DFT results

[DFT-r2SCAN] HgAsP (P41212): density = 6.79 g/cm³, energy above competing phases = 33 meV/atom, cohesive energy = 2.21 eV/atom
[perturbation theory (r²SCAN)] RbCu2TaTe4 (Ama2), temperature: 300, bands: hse06, carriers: electrons, doping: 19: electronic permittivity, as AMSET was given it = 6.9